| Crystal | Case | Theory | Remark | Tail tilt ⟨θ⟩ from the surface normal [degrees] |
|---|---|---|---|---|
| bare TiN(100) surface | ordered monolayer of the phosphonic acid C12H11O3P (R-PO(OH)2 → RPO3H* + ½ H2, R = biphenyl-4-yl), 4.48 molecules per nm², 2 per cell | rev-vdW-DF2 | this kind of calculation missed its lab check; such tilts were far too large | 29 |
| hydroxylated α-Al2O3(0001), with 15.3 bridging OH per nm² | ordered monolayer of the aminosilane C12H29NSi (O-H* + R-SiMe2(NMe2) → O-SiMe2R* + HNMe2, R = octyl), 2.04 molecules per nm², 2 per cell | rev-vdW-DF2 | this kind of calculation missed its lab check; such tilts were far too large | 56 |
| clean Cu(111) | ordered monolayer of the amine C18H39N (R-NH2 → RNH2*, R = octadecyl), 5.21 molecules per nm², 2 per cell | rev-vdW-DF2 | this kind of calculation missed its lab check; such tilts were far too large | 25 |
| bare (001) surface of the monoclinic polymorph of HfO₂ | ordered monolayer of the amine C8H19N (R-NH2 → RNH2*, R = octyl), 2.53 molecules per nm², 2 per cell | rev-vdW-DF2 | this kind of calculation missed its lab check; such tilts were far too large; includes a rearrangement of the surface | 63.5 |
| clean Ta(110) | ordered monolayer of the carboxylic acid C9H18O2 (R-COOH → RCOO* + ½ H2, R = octyl), 3.72 molecules per nm², 2 per cell | rev-vdW-DF2 | this kind of calculation missed its lab check; such tilts were far too large; a carboxylate has bent over, and binds through its carbon too | 43.5 |
| (0001)-oriented alpha-quartz SiO₂ substrate with 9.7 geminal surface hydroxyls per nm² | ordered monolayer of the aminosilane C16H34F3NSi (O-H* + R-SiMe2(NMe2) → O-SiMe2R* + HNMe2, R = 12,12,12-trifluorododecyl), 1.95 molecules per nm², 2 per cell | rev-vdW-DF2 | this kind of calculation missed its lab check; such tilts were far too large | 68.5 |
| bare Cu₂O(111) surface | ordered monolayer of the phosphonic acid C12H24F3O3P (R-PO(OH)2 → RPO3H* + H*, R = 12,12,12-trifluorododecyl, H* on a surface anion), 2.15 molecules per nm², 2 per cell | rev-vdW-DF2 | this kind of calculation missed its lab check; such tilts were far too large; a non-stoichiometric surface may be more stable; a proton has passed between the heads, so the equation gives their average form; includes a rearrangement of the surface | 67.5 |